Calculated properties

formula	space group	system	method	remark	result
Ru(0001) (clean surface)	-	surface Ru atom (bonded to 9 Ru, and to 2 C of the adsorbate; 0.2 Å above the adsorbate-free surface's top heavy atom) beside the adsorbed product of the step Ru(dmbd)(CO)3 → Ru(dmbd)(CO)2* + CO* (dmbd = 2,3-dimethylbutadiene), coverage = 0.99/nm2	r²SCAN+rVV10	the product may have lower forms	smallest bond length d(Ru–Ru) 2.68 Å; length of the longest ruthenium–ruthenium bond 2.82 Å; shortest Ru(surface)–C(adsorbate) bond length 2.04 Å; longest Ru–C bond length to the adsorbate 2.14 Å
interstitial carbon at the commensurate interface between Ru(0001) and silicon-terminated CoSi2(111)	-	areal solute density 1/0.86 nm⁻², commensurate 7:13 surface cells, θ = 5.2°, ε(Ru) = 2%, 2%	RPBE	the same calculation in r2SCAN missed its lab check; an idealized interface, with no sites tried inside the Ru; the conductor would break within itself first	solute-induced change in the work of separation per solute atom in the Rice-Wang model, solute on the Ru side after fracture (negative = embrittling) -0.55 eV
O impurity at the bcc Mo Σ9 (114)[1-10] symmetric tilt GB	-	interstitial segregant, 2.37 atoms/nm² of boundary	PBEsol + Landauer transport	the same calculation in r2SCAN missed its lab check on pure metals' clean boundaries	ΔγGB (specific resistance change from the clean GB) 0.113 fΩ m²; Sharvin-corrected specific resistance 0.955 fΩ m²; average electron reflection coefficient 54.7 %; Landauer–Büttiker conductance per unit area 0.5732 ×10¹⁵ S/m²
HF + Si(NH2)(NHSiH3)3 → SiH3(NH2) + SiF(NH2)(NHSiH3)2 (in water)	-	solutes in molecular (undissociated) form, 1 M in pure water, implicit solvation only	LC-ωPBE-D3(BJ)/SMD//B3LYP-D4	checked against only a few measurements; the continuum hydrates HF too weakly	ΔG at 25 °C -74.7 kJ mol⁻¹
amorphous indium gallium zinc oxide with an atomic ratio of In:Ga:Zn = 3:1:1	-	O atom (bonded to 1 In, 1 Ga and 2 Zn; 2.65 Å from the defect) at interstitial H (charge -1; as a hydroxyl; nearest metals Ga at 2.4 Å, Zn at 2.7 Å, Ga at 2.8 Å, Zn at 2.8 Å and Zn at 3.0 Å)	r2SCAN	such values missed their lab check; a learned potential made the glass; it may ionize in a larger cell; metals trap two of the electrons, and in HSE06 such forms are almost never as stable as charge +1; includes a lasting rearrangement of the glass	¹⁷O quadrupolar coupling constant C_Q 2.97 MHz; electric field gradient asymmetry parameter 0.50
Si2=N• dangling bond near the Si3N4/Si(001) interface	-	0.1 Å into the amorphous Si3N4 from interface 1, total charge +1, reaction: N-H → bare N + H in a nearby bond	HSE06	one path at one site in one model; a carrier stays in the bands, so the reacting atoms have another charge; not checked against measurements	barrier for the forward reaction 2.53 eV; Ea,rev 0.75 eV; ΔE_rxn 1.78 eV
amorphous indium gallium zinc oxide with an atomic ratio of In:Ga:Zn = 4:2:3	-	Ga atom (bonded to 4 O; 3.26 Å from the defect) at an O vacancy (charge 0; the missing O was bonded to 2 In and 1 Ga; nearest metals Ga at 1.6 Å, In at 1.8 Å, In at 1.9 Å, In at 3.1 Å and Ga at 3.3 Å)	HSE06 on r²SCAN geometries	such values missed their lab check; a learned potential made the glass	⁷¹Ga quadrupolar coupling constant C_Q -16.1 MHz
1,4-di-tert-butyl-1,4-diazabutadiene adsorbed on hydroxylated α-Al2O3(0001), with 15.3 bridging OH per nm²	-	coverage 0.73 × 10¹⁴ cm⁻², molecular state	r²SCAN+rVV10	not checked against measurements	adsorbate binding energy Eb (more negative = stronger binding) -0.91 eV
F⁻ production by DEA to gas-phase ZrH2F with ZrH2 as the neutral fragment	-	-	CCSD(T)//ωB97X-D3(BJ)	not checked against measurements	thermodynamic threshold energy at 0 K 3.66 eV
180° ferroelectric domain wall lying in the (21-30) plane of wurtzite GaP	-	IDB*-type boundary kinked every 2½ cells, advancing by displacement of its kinks	PBEsol	not checked against measurements	domain-wall energy 272.3 mJ/m²; domain-wall migration barrier per unit area 186.7 mJ/m²; polarization change from one side of the DW to the other 189.0 μC/cm2
CSL Σ3 symmetric tilt grain boundary on (112), tilt axis [1-10], in fcc Rh	-	-	r2SCAN	-	largest interstitial void radius, measured to the nearest nucleus 2.03 Å
an extra Ru atom in amorphous Nb2O5	-	charge +3, mean over cells	PBEsol on r²SCAN geometries	not checked against measurements; a learned potential made the glass	effective migration barrier over 10 Å, measured from the lowest site 2.36 eV
Cu(111) (clean surface)	-	surface Cu atom (bonded to 9 Cu, and to Al of the adsorbate; level with the adsorbate-free surface's top heavy atom) beside reacted AlH3(NEtMe2) (split into C4H13AlN (on Cu) and H (on Cu)), coverage = 1.14/nm2	r²SCAN+rVV10	other products may be lower	smallest bond length d(Cu–Cu) 2.48 Å; length of the longest copper–copper bond 2.58 Å; substrate–adsorbate bond distance d(Cu–Al) 2.76 Å
silicon dangling bond with two Si neighbors and one O neighbor, near the interface of a HfO2/SiO2 bilayer on Si(001)	-	0.6 Å into the Si from interface 1, the upper (001) face of Si against SiO2, total charge 0, reaction: Si-H → bare Si + H on a nearby anion	HSE06	one path at one site in one model; this method missed its lab check	barrier for the forward reaction 3.28 eV
Ba-doped m-ZrO2 (P21/c), 6.25 cat% Ba, with 3.12% compensating O vacancies	-	εxx = εyy = -2% referred to the polar phase's (111) plane, this phase's own lowest-energy orientation, one SQS realization, Zr30Ba2O62	r²SCAN+rVV10	-	effective number of nearest neighbors of Ba 6.1; mean bond distance of Ba to its bonded neighbours 2.577 Å; effective number of nearest neighbors of Zr 6.3; mean bond distance of Zr to its bonded neighbours 2.127 Å; effective number of nearest neighbors of O 3.2; mean bond distance of O to its bonded neighbours 2.129 Å
freestanding (110)-oriented film of GeO2 in the α-PbO2 structure (Pbcn, 5 cation layers thick)	-	indices based on a 4.3 × 5.3 × 4.8 Å unit cell, bare surfaces	r²SCAN+rVV10	not checked against measurements	mean bond length in cation plane 1 from each surface, averaged over both sides 1.869 Å; mean bond length in cation plane 2 from each surface, averaged over both sides 1.887 Å; mean bond length in cation plane 3 from each surface, averaged over both sides 1.891 Å
amorphous indium gallium zinc oxide with an atomic ratio of In:Ga:Zn = 1:1:2	-	O atom (bonded to 2 Ga and 2 Zn; 3.91 Å from the defect) at an O vacancy holding one H (charge -1; as H on metal; the missing O was bonded to 2 Ga and 1 Zn; nearest metals In at 1.8 Å, Zn at 2.1 Å, Ga at 2.7 Å, In at 3.0 Å and Ga at 3.1 Å)	HSE06 on r²SCAN geometries	such values missed their lab check; a learned potential made the glass; it may ionize in a larger cell; metals trap two of the electrons, and in HSE06 such forms are almost never as stable as charge +1	¹⁷O quadrupolar coupling constant C_Q -1.63 MHz
OH-terminated α-cristobalite SiO2(101) bearing 4.9 single Si–OH groups per square nanometer	-	Hf atom (in C8H21HfN2O; bonded to O and 2 N, and to 2 O of the surface) of the adsorbed product of the step O-Hf(NEt2)3* + H2O → O-Hf(NEt2)2(OH)* + HNEt2 (earlier: Hf(NEt2)4 binds at O-H and loses NEt2 as HNEt2), coverage = 0.61/nm2	PBEsol ΔSCF on r²SCAN+rVV10 geometries	its lab check passed, but had no case like this; its calibration, in a metal, may not carry over; the product may have lower forms; less sure for a transition metal in a compound	binding energy Eb of the hafnium 4f7/2 level with respect to the vacuum level of the surface without adsorbates (calibrated to one measured line) 20.78 eV
ZrHfO4	Cmmm	substitutional Ta impurity at the Zr site (TaZr)	DD-RSH-CAM	spin-orbit coupling matters here, and is left out; less sure for a partly filled d or f shell; this method missed its lab check	(+/0) defect level above the top of the valence band 5.20 eV; (+/0) defect level below the bottom of the conduction band 1.26 eV
reaction Ti(C6H6)* → Ti(cyclo[CCHCHCHCHCH])* + H* on Si-terminated TiSi(210) (axes b < c < a)	-	-	r²SCAN+rVV10//rev-vdW-DF2	the same calculation in rev-vdW-DF2 missed its lab check; the barrier may be too low, as DFT didn't follow the whole path	activation barrier relative to the adsorbed reactant 1.14 eV
amorphous indium-zinc oxide (5:1 In:Zn)	-	O atom (bonded to 4 In and 1 Zn; 2.93 Å from the defect) at interstitial H (charge -1; as a hydroxyl; nearest metals Zn at 2.1 Å, In at 2.5 Å, In at 2.5 Å, In at 2.6 Å and In at 3.2 Å)	HSE06 on r²SCAN geometries	such values missed their lab check; a learned potential made the glass; it may ionize in a larger cell; metals trap two of the electrons, and in HSE06 such forms are almost never as stable as charge +1	¹⁷O quadrupolar coupling constant C_Q -0.87 MHz
gaseous BBr2(SH)	-	name: dibromo(sulfanyl)borane	ωB97M-V without VV10//ωB97X-D3(BJ)	not checked against measurements	rotationally averaged electronic polarisability in the static limit 11.6 Å^3
step in which adsorbed NH3 and adsorbed I react to give adsorbed NH2 and adsorbed HI on N/Ti-terminated TiN(100)	-	-	r²SCAN+rVV10//rev-vdW-DF2	not checked against measurements	ΔEr (each adsorbed species calculated separately) 2.17 eV
Si atom at an interstitial site inside a suspended 2H-MoS2 monolayer	-	-	HSE06	the same atoms are lower as another defect; such sites, shapes and spins missed their lab check	Si–S bond length to the nearest neighbor (q = -1) 2.13 Å; Bader (QTAIM) charge of the Si atom, q = -1 2.10 e
amorphous indium-gallium oxide (1:5 In:Ga)	-	O atom (bonded to 3 Ga; 2.56 Å from the defect) at an O vacancy holding one H (charge -1; as H on metal; the missing O was bonded to 3 Ga; nearest metals Ga at 1.9 Å, Ga at 2.0 Å, Ga at 2.6 Å, Ga at 3.2 Å and Ga at 3.4 Å)	r2SCAN	not checked against measurements; a learned potential made the glass; metals trap two of the electrons, and in HSE06 such forms are almost never as stable as charge +1; without the cell's charged background, about 0.2 eV higher per unit of positive charge; with the core hole its sign may differ	initial-state O 1s binding energy relative to the average for oxygen in the defect-free film -0.48 eV; initial-state ΔBE(O 1s) vs. the same atom without the defect -0.34 eV
gas-phase silyl group transfer between NbCl5 and SiH2Cl2 producing Nb(SiHCl2)Cl4 and HCl	-	-	transition-state theory with Eckart tunneling on PBE0-D3(BJ)//ωB97X-D3(BJ)	not checked against measurements	log10 of the high-pressure-limit rate constant (cm³ molecule⁻¹ s⁻¹) at 100 °C -30.1; log10 of the high-pressure-limit rate constant (cm³ molecule⁻¹ s⁻¹) at 200 °C -26.8; log10 of the high-pressure-limit rate constant (cm³ molecule⁻¹ s⁻¹) at 300 °C -24.7; log10 of the high-pressure-limit rate constant (cm³ molecule⁻¹ s⁻¹) at 400 °C -23.1
InGaZnO4 in the amorphous phase	-	In atom (neighbours O at 2.08, 2.14, 2.18, 2.19 and 2.27 Å; H at 1.90 Å; nearest metal Ga at 2.98 Å; 1.9 Å from the defect) at an O vacancy holding two H (charge 0; as two H on metals; the missing O was bonded to 3 In and 1 Zn; nearest metals In at 1.8 Å, Zn at 2.0 Å, In at 2.2 Å, In at 2.6 Å and Ga at 3.5 Å)	HSE06 on r²SCAN geometries	such values missed their lab check, which had only other elements; a learned potential made the glass; includes a lasting rearrangement of the glass	¹¹⁵In NMR quadrupolar coupling parameter C_Q -160 MHz; electric field gradient asymmetry parameter 0.62
amorphous Ga-Zn oxide (Ga:Zn = 1:1)	-	O atom (bonded to 1 Ga and 3 Zn; 2.88 Å from the defect) at an O vacancy (charge +2; the missing O was bonded to 1 Ga and 3 Zn; nearest metals Ga at 2.5 Å, Zn at 2.6 Å, Zn at 2.7 Å, Zn at 2.8 Å and Ga at 3.6 Å)	LAK on r²SCAN geometries	such values missed their lab check; a learned potential made the glass; includes a lasting rearrangement of the glass	¹⁷O quadrupolar coupling constant C_Q -1.44 MHz
single missing O atom in a stack of monoclinic ZrO2(010) between two TiN(001) electrodes with 5.5 further O atoms per nm²	-	at interface 1, 2.0 Å away from the last atomic plane of the electrode, bonded to 1×Ti and 2×Zr, 9.2×10¹³ cm⁻²	HSE06	one site in one model; the defect moves or rebonds away from this site; includes another atom's leaving its site; not checked against measurements	defect formation energy, EF set by the metal electrode, μ from the total energy of the O2 molecule 1.23 eV; scavenging energy of this site's O into the electrode onto an inner N site, the displaced N moving towards or into the interface (negative if favorable) 0.31 eV; ΔE_scav for O from this site into a N vacancy already present in the electrode (< 0 favourable) -3.22 eV; ΔE_seg of O from this site to the nearer interface (negative = favourable) -0.71 eV
gaseous CH2Cl2	-	-	PBE0-D3(BJ)	-	C-H bond distance, center to ligand 1.085 Å; C-Cl bond distance, center to ligand 1.763 Å; IAO atomic charge at the C center -0.32 e; Bader partial charge on the C centre 0.28 e
Sr-doped, O-deficient tetragonal ZrO2 (P42/nmc) with Sr on 9.38% of cation sites and compensating vacancies on 4.69% of O sites	-	zero stress, one Zr29Sr3O61 special quasirandom structure (SQS)	r2SCAN	the same calculation in r2SCAN+rVV10 missed its lab check; the tetragonal cell is distorted, and is tetragonal only on average; the cell is held, and may deform if free; nearer to cubic than to tetragonal	average low-frequency dielectric constant at constant strain 37.5; minimum principal value of the static relative permittivity tensor at fixed strain 27.5; middle eigenvalue of the static dielectric tensor at fixed strain 29.4; largest eigenvalue of the static dielectric tensor at fixed strain 55.7
SiI2CH2CHCH2(ads) → CH2CHCH2(ads) + SiI2(ads) on δ-Ni2Si(100) with Ni termination, axes b < a < c	-	-	optB88-vdW//rev-vdW-DF2	not checked against measurements; a bond is so stretched that an adsorbate may be little more than its pieces	ΔEr (each adsorbed species calculated separately) 0.18 eV